Computed values

crystal	case	functional	remark	spectral width of the emission at T = 0 K (h⁺ capture, initial q = +1) [eV]
monoclinic HfO2	O-site P (PO), O sublattice position coordinated by 3 Hf atoms, mean separation 2.08 Å, total spin magnetization 1 μB (charge state +2), 0 μB (charge state +1), metastable state of the +1 defect	hybrid DFT (HSE06)	it has rearranged away from the named sites; one charge is never the lowest (negative U); the host also self-traps holes; such values missed their lab check	0.50